{"compound": "monoclinic Pb3CdSeTe3", "space_group": "Cm", "system": "(001) biaxial strain, ε∥ = +3%, ε⊥ = 0", "method": "GLLB-SC", "me* [mₑ]": 0.24}
{"compound": "orthorhombic Ca2GeSb2", "space_group": "Cmc21", "method": "PET-OMat-S (machine-learned potential)", "bulk modulus B0 [GPa]": 37}